Simulation summary

Ru2PtNiAl4 (P4/mmm) / DFT-PBEsol / lattice parameter a 4.250 Å / unit cell dimension c 5.807 Å / density 8.928 g/cm³ / mean distance to the closest neighbouring atom 2.559 Å / mean nearest-neighbour (NN) distance of nickel for a coordination number of 8 2.604 Å
Mg3Ag4Al (I4/mmm), Ca substituting for Mg (14-fold site), 1 in 15 / DFT-r2SCAN / DOS near E_F (about ±0.4 eV) 0.241 states/eV per atom
KCrOsO6 (P312), (11-20) surface, 7.6 Å film / DFT-r2SCAN (remark: not the ground state) / maximum site-projected spin moment 1.584 μ_B
CuHgF5 (C2/m), Cd substituting for Cu, 1 in 4 / DFT-PBEsol / substitution energy -1.1 eV
HgPtCl6 (C2/m), ultrathin sheet, 1 monolayer / HSE06+D3 / calculated energy band gap 2.5 eV
BeCd3Te4 (I-42m), (100) face, slab thickness = 6.3 Å / DFT-r2SCAN / valence band maximum below the vacuum level 5.4 eV
Ti2VSi2 (P4/mbm), (100) face, slab thickness = 9.6 Å / DFT-PBEsol / DOS near E_F (about ±0.2 eV) 0.775 states/eV per atom / electron spin polarization in an energy window around E_F -9.24 % / maximum site-projected spin moment 0.974 μ_B
ZrRuAl (P-62m), (10-10) face, slab thickness = 8.4 Å / DFT-r2SCAN / calculated energy band gap 0.0 eV
Zn2CdTe3 (Cmc2_1), neutral interstitial hydrogen atom, supercell of 36 atoms / DFT-r2SCAN / calculated largest energy gap near the Fermi level 0.772 eV / calculated gap between the highest occupied and lowest unoccupied levels 0.336 eV
BaGa2O4 (Ama2), Zn substituting for Ga, 1 in 12 / DD-r2SCANH / calculated largest energy gap near the Fermi level 3.578 eV / calculated gap between the highest occupied and lowest unoccupied levels 2.432 eV / total spin moment per cell 1 μ_B / maximum site-projected spin moment 0.618 μ_B
LaNiCuSi2 (P4/nmm) / DFT-r2SCAN / DOS near E_F (about ±0.2 eV) 0.366 states/eV per atom
Sn4PtS10 (P-3m1), neutral vacancy on the sulfur sublattice (site 4 of 5), 45-site supercell, all Δμ = 0 relative to the elemental phases / optB88-vdW (remark: doubtful: it includes the strain energy of another functional's geometry) / defect formation energy 1.3 eV